Crystal, Method, Remark, Shortest bond from adsorbate Ru to surface Ru [Å], Shortest bond from adsorbate Cl to surface Ru [Å], Longest Ru-Cl bond length within the adsorbate [Å]
Ru(0001) with adsorbed RuCl3, rev-vdW-DF2, "some starts fell apart, so it may be short-lived", 2.40, 2.42, 2.61